First-principles data

Q: What does PBEsol give for the (101) surface plane of Sc4ZrAg5 in P4/mmm (9.9 Å film)?
A: The work function is 3.62 eV.

Task: estimate the PBEsol result for O-site S in Ra2YOsO6 in Fm-3m (1 in 18) (remark: not the ground state; doubtful).
Answer: substitution energy 3.04 eV

Q: What does rVV10 give for a two-dimensional (2D) nanosheet of V2Se3 in C2/m (1 layer) (remark: doubtful: the average over energy may be far from the value at the Fermi level itself, and can even change the other way)?
A: The density of states within about 0.2 eV of the Fermi level is 0.509 states/eV per atom.

Q: What does HSE06 give for HfNbNi2Si4 in P4mm (remark: doubtful)?
A: The magnetic moment is 0.19 μB/atom.